Calculated properties

* Fe₄Te₃Se (Imm2): r²SCAN+rVV10 magnetic moment 0.00 μB/atom
* VMn₂Pd₅ (Pbam): r²SCAN magnetic moment 0.81 μB/atom
* Y3FeIn3Ge2 (P-62m): r²SCAN magnetic moment 0.00 μB/atom
* BaYNiSe₃ (Cmcm): r²SCAN+rVV10 magnetic moment 0.00 μB/atom
* CdPaF₆ (Fm-3m): r²SCAN magnetic moment 0.12 μB/atom
* FePd₆In (P4/mmm): r²SCAN magnetic moment 0.57 μB/atom
* Li3MnV2Se6 (C2/m): r²SCAN magnetic moment 0.67 μB/atom
* Cs₃SrPu₂Br₉ (P-3m1): r²SCAN+U magnetic moment 0.80 μB/atom
* Ba5Ca3 (P4/mmm): r²SCAN magnetic moment 0.04 μB/atom
* RbMgUCl₆ (P-31c): r²SCAN+U magnetic moment 0.33 μB/atom
* rutile NiF₂ (P4₂/mnm): r²SCAN+U magnetic moment 0.00 μB/atom
* CaMnB₄ (Cmmm): r²SCAN magnetic moment 0.00 μB/atom